Simulation summary

[r2SCAN meta-GGA] CuAu5Zn8 (space group I-4): interband imaginary permittivity ε″ at 0.5 eV = 184, interband imaginary permittivity ε″ at 0.75 eV = 97, interband imaginary permittivity ε″ at 1 eV = 62, interband imaginary permittivity ε″ at 1.25 eV = 42, interband imaginary permittivity ε″ at 1.5 eV = 31, interband imaginary permittivity ε″ at 2 eV = 19
[r2SCAN meta-GGA] Ca2Ni2Si (space group Immm): interband imaginary permittivity ε″ at 0.5 eV = 16, interband imaginary permittivity ε″ at 0.75 eV = 15, interband imaginary permittivity ε″ at 1 eV = 19, interband imaginary permittivity ε″ at 1.25 eV = 21, interband imaginary permittivity ε″ at 1.5 eV = 19, interband imaginary permittivity ε″ at 2 eV = 13